DFT results

Crystal; System; Method; Remark; Thermochemical threshold energy at 0 K [eV]
the gas-phase dissociative electron attachment e⁻ + InH(OMe) → In(OMe) + H⁻; -; ωB97M-V//ωB97X-D3(BJ); not checked against measurements; 0.13
the gas-phase dissociative ionization e⁻ + Ti(OEt) → Ti⁺ + OEt + 2 e⁻; -; r2SCAN-D4//ωB97X-D3(BJ); "not checked against measurements; a ground state's spin is unsure; a structure keeps a stray imaginary mode"; 10.62
the gas-phase ion-pair formation e⁻ + SiH3(OH) → SiH2(OH)⁺ + H⁻ + e⁻; -; B2GP-PLYP-D3(BJ)//ωB97X-D3(BJ); not checked against measurements; 10.58
SiF2(OH) + F⁺ + 2e⁻ channel in the electron ionization of gas-phase SiF3(OH); -; r2SCAN-D4//ωB97X-D3(BJ); not checked against measurements; 24.37
the gas-phase dissociative ionization e⁻ + Ni(OH)(Me-amd) → Ni(Me-amd) + OH⁺ + 2 e⁻; Me-amd: N,N'-dimethylacetamidinato; r2SCAN-D4//ωB97X-D3(BJ); not checked against measurements; 17.10
H⁻ formation from gaseous SnH2(NH2)2 by electron-induced ion-pair dissociation, leaving SnH(NH2)2⁺; -; PBE0-D3(BJ)//ωB97X-D3(BJ); not checked against measurements; 8.96
the gas-phase dissociative ionization e⁻ + SnF4(NHMe2) → SnF4 + HNMe2⁺ + 2 e⁻; -; r2SCAN-D4//ωB97X-D3(BJ); not checked against measurements; 9.43
gas-phase ion-pair formation e⁻ + GaH(NMe2)2 → GaH(NMe2)⁺ + NMe2⁻ + e⁻; -; PBE0-D3(BJ)//ωB97X-D3(BJ); not checked against measurements; 9.23
the gas-phase dissociative electron attachment e⁻ + SeHCl → SeCl + H⁻; -; PBE0-D3(BJ)//ωB97X-D3(BJ); not checked against measurements; 2.33
gas-phase dissociative ionization e⁻ + MoO2Et → MoO2⁺ + C2H5 + 2 e⁻; -; B2GP-PLYP-D3(BJ)//ωB97X-D3(BJ); "not checked against measurements; spin-contaminated"; 11.73
the gas-phase dissociative electron attachment e⁻ + VBr2 → VBr + Br⁻; -; PBE0-D3(BJ)//ωB97X-D3(BJ); not checked against measurements; 0.79
RhO + Br⁺ + 2e⁻ channel in the electron ionization of gas-phase RhOBr; -; PBE0-D3(BJ)//ωB97X-D3(BJ); not checked against measurements; 14.56
reaction SnH(SiH3)(g) + e⁻ → SnH⁻(g) + SiH3(g); -; B2GP-PLYP-D3(BJ)//ωB97X-D3(BJ); not checked against measurements; 1.11
gas-phase ion-pair formation e⁻ + BMe2Et → BMe2⁺ + C2H5⁻ + e⁻; -; CCSD(T)//ωB97X-D3(BJ); not checked against measurements; 10.55
gas-phase dissociative electron attachment e⁻ + CF3C≡CH → CF2CCH + F⁻; parent molecule: 3,3,3-trifluoropropyne; B2GP-PLYP-D3(BJ)//ωB97X-D3(BJ); not checked against measurements; 1.58
gas-phase dissociative ionization e⁻ + BiPh → Bi + Ph⁺ + 2 e⁻; -; B2GP-PLYP-D3(BJ)//ωB97X-D3(BJ); not checked against measurements; 10.51